amorphous InGaZnO4 cooled from the melt at 270 K/ps, O atom (of a hydroxyl; neighbours Ga at 1.85 Å (which has 4 O), Zn at 2.00 Å (4 O); H at 0.974 Å; 0.97 Å from the defect) at interstitial H (charge +1; as a hydroxyl; nearest metals Ga at 2.4 Å, Zn at 2.5 Å, Ga at 3.2 Å, Ga at 3.3 Å and In at 3.4 Å) by r²SCAN with half a core hole (remark: such values missed their lab check; a learned potential made the glass) -> chemical shift of the O K absorption edge onset vs. the same atom with the defect absent 2.95 eV, E_centroid(with defect) − E_centroid(without defect) for the same atom's O K-edge absorption 1.43 eV
amorphous indium zinc oxide with an atomic In:Zn ratio of 1:2, O atom (of a hydroxyl; neighbours Zn at 1.92 Å (which has 4 O), Zn at 2.02 Å (4 O), In at 2.34 Å (6 O); H at 1.031 Å; 1.03 Å from the defect) at interstitial H (charge +1; as a hydroxyl; nearest metals Zn at 2.3 Å, Zn at 2.4 Å, Zn at 2.5 Å, In at 2.6 Å and Zn at 2.7 Å) by r²SCAN with a full core hole (remark: such values missed their lab check; a learned potential made the glass; includes a lasting rearrangement of the glass) -> chemical shift of the O K absorption edge onset vs. the same atom with the defect absent 1.54 eV, E_centroid(with defect) − E_centroid(without defect) for the same atom's O K-edge absorption 1.15 eV
amorphous In-Ga-Zn oxide (In:Ga:Zn = 1:4:1), O atom (neighbours Ga at 1.80 Å (which has 4 O), Ga at 2.03 Å (3 O), In at 2.11 Å (5 O); 3.17 Å from the defect) at an O vacancy (charge 0; the missing O was bonded to 1 In and 3 Ga; nearest metals Ga at 1.5 Å, Ga at 2.0 Å, Ga at 2.4 Å, In at 2.5 Å and Ga at 3.2 Å) by r²SCAN with half a core hole (remark: such values missed their lab check; a learned potential made the glass) -> chemical shift of the O K absorption edge onset vs. the same atom with the defect absent -0.83 eV, E_centroid(with defect) − E_centroid(without defect) for the same atom's O K-edge absorption -0.14 eV
amorphous In2O3, O atom (neighbours In at 2.15 Å (which has 5 O), In at 2.16 Å (5 O), In at 2.27 Å (4 O), In at 2.33 Å (6 O); 2.94 Å from the defect) at an O vacancy (charge 0; the missing O was bonded to 3 In; nearest metals In at 1.9 Å, In at 2.0 Å, In at 2.3 Å, In at 2.5 Å and In at 3.4 Å) by r²SCAN with a full core hole (remark: such values missed their lab check; a learned potential made the glass; it may ionize in a larger cell; includes a lasting rearrangement of the glass) -> chemical shift of the O K absorption edge onset vs. the same atom with the defect absent 0.35 eV, E_centroid(with defect) − E_centroid(without defect) for the same atom's O K-edge absorption -0.08 eV
amorphous gallium zinc oxide with an atomic Ga:Zn ratio of 1:2, O atom (neighbours Zn at 1.97 Å (which has 4 O), Zn at 1.99 Å (4 O), Ga at 2.06 Å (5 O), Zn at 2.11 Å (5 O); 2.62 Å from the defect) at an O vacancy (charge +2; the missing O was bonded to 4 Zn; nearest metals Zn at 2.2 Å, Zn at 2.6 Å, Zn at 3.0 Å, Ga at 3.1 Å and Zn at 3.2 Å) by LAK with a full core hole on r²SCAN geometries (remark: such values missed their lab check; a learned potential made the glass) -> chemical shift of the O K absorption edge onset vs. the same atom with the defect absent -0.46 eV, E_centroid(with defect) − E_centroid(without defect) for the same atom's O K-edge absorption -0.26 eV
amorphous gallium zinc oxide with an atomic Ga:Zn ratio of 1:5, O atom (of a hydroxyl; neighbours Zn at 1.99 Å (which has 4 O), Zn at 2.09 Å (4 O), Zn at 2.10 Å (4 O); H at 0.968 Å; 0.97 Å from the defect) at interstitial H (charge +1; as a hydroxyl; nearest metals Zn at 2.4 Å, Zn at 2.6 Å, Zn at 2.6 Å, Zn at 3.0 Å and Ga at 3.0 Å) by r²SCAN with half a core hole (remark: such values missed their lab check; a learned potential made the glass) -> chemical shift of the O K absorption edge onset vs. the same atom with the defect absent 2.57 eV, E_centroid(with defect) − E_centroid(without defect) for the same atom's O K-edge absorption 1.21 eV
amorphous gallium zinc oxide with an atomic Ga:Zn ratio of 2:1, O atom (neighbours Ga at 1.91 Å (which has 4 O), Ga at 1.97 Å (4 O), Ga at 2.09 Å (5 O), Zn at 2.25 Å (4 O); 2.0 Å from the defect) at an O vacancy (charge +2; the missing O was bonded to 2 Ga and 1 Zn; nearest metals Zn at 1.9 Å, Ga at 1.9 Å, Ga at 3.0 Å, Zn at 3.3 Å and Ga at 3.5 Å) by r²SCAN with a full core hole (remark: such values missed their lab check; a learned potential made the glass) -> chemical shift of the O K absorption edge onset vs. the same atom with the defect absent -0.91 eV, E_centroid(with defect) − E_centroid(without defect) for the same atom's O K-edge absorption -0.55 eV
amorphous Ga-Zn oxide (Ga:Zn = 5:1), O atom (neighbours Ga at 1.85 Å (which has 4 O), Ga at 1.88 Å (4 O), Ga at 1.93 Å (4 O); 2.43 Å from the defect) at an O vacancy (charge +2; the missing O was bonded to 3 Ga; nearest metals Ga at 2.0 Å, Ga at 2.1 Å, Ga at 2.7 Å, Ga at 2.7 Å and Zn at 3.2 Å) by r²SCAN with a full core hole (remark: such values missed their lab check; a learned potential made the glass) -> chemical shift of the O K absorption edge onset vs. the same atom with the defect absent 0.12 eV, E_centroid(with defect) − E_centroid(without defect) for the same atom's O K-edge absorption -0.09 eV